Computed values

When tetragonal CaTiO₃ (I4/mcm) (-1.5% uniaxial strain along [001]) is calculated with mTASK (remark: doubtful), the me* is 0.80 m_0.
When SrAuGe₂ (Cmcm) (+2% biaxial strain in the (001) plane, other dimensions held) is calculated with BLYP, the density of states within about 0.2 eV of the Fermi energy is 0.382 states/eV per atom.
When SnHg₃S₄ (P4̄3m) is calculated with DFT-PBEsol, the incompressibility is 53 GPa.
We ran DFT-r2SCAN on RuFeCo4 (Pmmm) (on the lattice of RuFeIr4) and found that its density of states within about 0.2 eV of the Fermi energy is 0.934 states/eV per atom, its spin polarization near EF is -45.89 % and its max. atomic spin moment ms is 3.109 Bohr magnetons.
We ran DFT-r2SCAN on Ti₄Te₅S (C2/m) (on the lattice of Zr4Te5S) and found that its density of states within about 0.2 eV of the Fermi energy is 0.570 states/eV per atom.
We ran PET-OMat-S (machine-learned potential) on LuRh2Ni (P4/mmm) and found that its VRH shear modulus G is 65.04 GPa, its Hill-averaged Young's modulus is 171.2 GPa, its elastic stiffness c11 is 209.2 GPa, its elastic stiffness c12 is 112.7 GPa, its elastic stiffness c13 is 137.4 GPa and its elastic stiffness c33 is 206.8 GPa.
When Hf₂N₂Se (P3̄m1) is calculated with DFT-HSE06, the calculated Eg^dir is 2.804 eV, the 50th-percentile optical transition energy is 6.722 eV and the relative energy vs. the P63/mmc polymorph is 16.85 meV/atom.
We ran DFT-HSE06 on CaInAlSe₄ (I4̄) (+2% biaxial strain in the (100) plane) and found that its me* is 0.30 m_0.